Computed values

At the HSE06 level, Hf adatom on a freestanding 1T-phase PtSe2 monolayer (remark: the same atoms are lower as another defect; such sites, shapes and spins missed their lab check) shows a nearest-neighbor distance of the Hf atom (to Se) in the 0 charge state of 2.44 Å, a Bader charge on Hf (q = 0) of 1.98 e, a spin magnetic moment per supercell, charge state -1 of 1 μB, a nearest-neighbor distance of the Hf atom (to Se) in the -1 charge state of 2.45 Å and a Bader charge on Hf (q = -1) of 1.98 e.
At the HSE06 level, a hafnium-for-arsenic substitution (Hf_As) in As2Se3 (C2/m, monoclinic) (on the 4i site with 6 Se neighbours at a mean 2.68 Å) shows a closest hafnium–selenium distance, charge state +1 of 2.61 Å, an off-center displacement of Hf (charge state +1) of 0.13 Å, a closest hafnium–selenium distance, charge state -1 of 2.59 Å and an off-center displacement of Hf (charge state -1) of 0.14 Å.